Q: What does HSE06 (CP2K, on relaxed structures) give for Si hopping along O-Si⁴⁺-O at a Si(001)/SiO2 interface, model A (around 18: Si-O-Si 144° and 154°) at +0.7% strain?
A: The energy change in the hop is 1.29 eV and the migration barrier is 1.90 eV.

Q: What does PET-MAD (a learned potential) give for O hopping along O-Si⁴⁺-O at a Si(111)/SiO2 interface, model E (around 21: Si-O-Si 139° and 124°) at -1.5% strain with charge +1?
A: The energy change in the hop is -0.272 eV and the migration barrier is 0.377 eV.

Task: estimate the hybrid DFT (HSE06) result for Li hopping along O-Si⁴⁺-N(for O) in amorphous SiO2, model E (around 20: Si-O-Si 120° and 127°).
Answer: energy change in the hop -0.587 eV and migration barrier 0.316 eV

Q: What does HSE06 (CP2K, on relaxed structures, test path: True) give for the O-Si(IV)-SiH2 migration pathway for oxygen at the SiO2/Si(110) interface (SiH2 on the O site, model D, around 2, Si-O-Si = 115°, 130°)?
A: The energy change in the hop is -5.85 eV and the migration barrier is 0.333 eV.

Task: estimate the hybrid DFT (HSE06) result for Si(110)/SiO2 interface model A at -1.2% strain with N migrating along CH2-Si(IV)-CH2 around site 42 (CH2 substituted for both O atoms, Si-O-Si angles 164° and 121°).
Answer: energy change in the hop -0.508 eV and migration barrier 3.39 eV

Task: estimate the r2SCAN (VASP, relaxed, arrangements: 3, test path: True) result for the Pd diffusion hop along the S_O–Si⁴⁺–S_O path in a-SiO2 (model A, around site 30, ∠Si–O–Si = 127° and 132°).
Answer: energy change in the hop 0.0227 eV and migration barrier 0.378 eV

Q: What does PET-MAD (a learned potential) give for B migration along Si²⁺-N-Ge (N substituting for O and Ge for Si⁴⁺) at the Si(001)/SiO2 interface under +7.5% strain (model B, across site 32, Si-O-Si angle 168°)?
A: The energy change in the hop is -0.366 eV and the migration barrier is 2.34 eV.

Q: What does PET-MAD (a learned potential) give for the Si⁴⁺–O–Si⁴⁺ diffusion path of germanium across site 5 (Si–O–Si = 125°) in a-SiO2 structure A?
A: The energy change in the hop is 0.305 eV and the migration barrier is 1.31 eV.

Q: What does hybrid DFT (HSE06) give for the O jump for entry 45 (2.42 Å Si–Si bond, 139° Si–O–Si bridge) of the model C Si(111)–SiO2 interface, following Pb–Si²⁺–CH2 in place of the host Si⁰–Si²⁺–O unit?
A: The energy change in the hop is 1.01 eV and the migration barrier is 3.82 eV.

Task: estimate the PET-MAD (a learned potential) result for As hopping along Si²⁺-O-Ge(for Si²⁺) at a Si(001)/SiO2 interface, model B (across 7: Si-O-Si 137°).
Answer: energy change in the hop -0.915 eV and migration barrier 0 eV

Task: estimate the r2SCAN (CP2K, relaxed) result for the silicon atom hop along the Si⁰–Sn–O path, with Si³⁺ replaced by tin, in model D of the Si(110)–SiO2 interface (entry 7, Si–Si length 2.23 Å and Si–O–Si bond angle 127°).
Answer: energy change in the hop 1.72 eV and migration barrier 2.51 eV

Q: What does r2SCAN (VASP, on a learned potential's structure) give for S hopping along Si³⁺-O-Si⁴⁺ at a Si(110)/SiO2 interface, model C (across 12: Si-O-Si 136°)?
A: The energy change in the hop is -0.138 eV and the migration barrier is 0.851 eV.

Q: What does hybrid DFT (HSE06) give for Si hopping along Si⁴⁺-NH(for O)-Si⁴⁺ in amorphous SiO2, model G (across 21: Si-O-Si 130°)?
A: The energy change in the hop is -0.813 eV and the migration barrier is 0.878 eV.

Task: estimate the PET-MAD (a learned potential) result for lithium diffusion via the Si⁰–Si²⁺–O pathway at the SiO2/Si(001) interface (model B, entry 30, d(Si–Si) = 2.37 Å, ∠Si–O–Si = 143°, charge q = +1).
Answer: energy change in the hop -0.702 eV and migration barrier 0 eV

Q: What does PET-MAD (a learned potential) give for P migration along Si³⁺-O-Si⁴⁺ at the Si(111)/SiO2 interface (model A, across site 40, Si-O-Si angle 159°)?
A: The energy change in the hop is 0.344 eV and the migration barrier is 1.33 eV.

Q: What does PET-MAD (a learned potential) give for Be migration along the Si⁰-Si¹⁺-O path at the Si(001)/SiO2 interface (model A, entry 29: Si-Si bond length 2.37 Å, Si-O-Si bond angle 141°)?
A: The energy change in the hop is -1.29 eV and the migration barrier is 0.389 eV.

Task: estimate the PET-MAD (a learned potential) result for Pt migration along the O-Si⁴⁺-O pathway at the Si(110)/SiO2 interface under -0.1% strain (model G, around site 18, Si-O-Si angles 137° and 153°).
Answer: energy change in the hop 1.34 eV and migration barrier 2.39 eV

Task: estimate the PET-MAD (a learned potential) result for the N diffusion step along O-Si⁴⁺-O in a-SiO2 (model A, site 79, θ(Si-O-Si) = 137°, 138°).
Answer: energy change in the hop -0.169 eV and migration barrier 2.17 eV

Task: estimate the PET-MAD (a learned potential) result for S hopping along Sn(for Si²⁺)-Se(for O)-Ge(for Si⁴⁺) at a Si(111)/SiO2 interface, model C (across 31: Si-O-Si 144°).
Answer: energy change in the hop -0.592 eV and migration barrier 0.344 eV

Q: What does PET-MAD (a learned potential) give for B hopping along O-Si⁴⁺-O at a Si(001)/SiO2 interface, model B (around 10: Si-O-Si 137° and 121°)?
A: The energy change in the hop is 0.726 eV and the migration barrier is 2.30 eV.

Task: estimate the PET-MAD (a learned potential) result for Ga hopping along Ge(for Si²⁺)-O-Si²⁺ at a Si(001)/SiO2 interface, model B (across 13: Si-O-Si 143°) at +2.4% strain.
Answer: energy change in the hop 1.10 eV and migration barrier 1.38 eV

Task: estimate the PET-MAD (a learned potential) result for Al hop via O–Si⁴⁺–O in a-SiO2 (model B, site 1, θ(Si–O–Si) = 117°, 130°).
Answer: energy change in the hop -1.04 eV and migration barrier 0.432 eV

Q: What does PET-MAD (a learned potential) give for an elementary Se diffusion step along Si–N–Si (substitutional N at the O position, both Si atoms in the +4 oxidation state) in noncrystalline SiO2 (model B, across 1, 114° Si–O–Si angle)?
A: The energy change in the hop is 0.0315 eV and the migration barrier is 0.849 eV.

Task: estimate the r2SCAN (CP2K, on a learned potential's structure) result for the hydrogen atom moving along the P–Si⁴⁺–O linkage, with phosphorus in place of one oxygen atom, in model E of amorphous SiO2 (around site 31, Si–O–Si bond angles of 120° and 120°).
Answer: energy change in the hop 2.33 eV and migration barrier 2.58 eV

Task: estimate the PET-MAD (a learned potential) result for C hopping along O-Si⁴⁺-O in amorphous SiO2, model A (around 1: Si-O-Si 119° and 138°) at +0.2% strain.
Answer: energy change in the hop 0.801 eV and migration barrier 2.67 eV

Task: estimate the PET-MAD (a learned potential) result for Si hopping along C(for Si³⁺)-O-Si⁴⁺ at a Si(110)/SiO2 interface, model A (across 1: Si-O-Si 125°) at -0.1% strain.
Answer: energy change in the hop 1.78 eV and migration barrier 1.86 eV

Task: estimate the PET-MAD (a learned potential) result for As diffusion via the Si²⁺-O-Si⁴⁺ pathway (across 27, ∠Si-O-Si = 160°) at the rough SiO2/Si(001) interface.
Answer: energy change in the hop 0.279 eV and migration barrier 0.833 eV

Task: estimate the PET-MAD (a learned potential) result for the Si(110)/SiO2 interfacial C hop (model D, path CH2–Si⁴⁺–CH2 around site 26, CH2 in place of O, θ(Si–O–Si) = 156°, 125°).
Answer: energy change in the hop 3.59 eV and migration barrier 4.29 eV

Q: What does PET-MAD (a learned potential) give for P hopping along Si⁰-Si³⁺-CH2(for O) at a Si(110)/SiO2 interface, model A (entry 19: Si-Si 2.37 Å, Si-O-Si 139°) at +4.4% strain?
A: The energy change in the hop is 0.759 eV and the migration barrier is 1.62 eV.

Task: estimate the hybrid DFT (HSE06) result for the hydrogen atom migrating via Si⁰–Ge–CH2, where germanium replaces Si²⁺ and CH2 replaces oxygen, in model H of the +3.0%-strained Si(110)–SiO2 interface (entry no. 20, Si–Si distance 2.40 Å, Si–O–Si angle 129°).
Answer: energy change in the hop -0.276 eV and migration barrier 1.66 eV

Q: What does PET-MAD (a learned potential) give for the Sn jump along Si⁴⁺–O–Si⁴⁺ (a-SiO2, structure G, bridge 42, θ(Si–O–Si) = 152°)?
A: The energy change in the hop is -0.0767 eV and the migration barrier is 1.31 eV.

Task: estimate the PET-MAD (a learned potential) result for a-SiO2 model C with H migrating around site 60 along O-Si(IV)-O (Si-O-Si = 131° and 129°).
Answer: energy change in the hop -0.274 eV and migration barrier 1.65 eV